{"compound": "orthorhombic RuRhAs2(101) surface", "space_group": "Pmn21", "method": "RPBE", "ΔE_H (RPBE) [eV]": -0.07, "adsorption energy of CH3 calculated with the RPBE functional [eV]": 0.79, "ΔE_H* − ΔE_CH3* from RPBE [eV]": -0.86}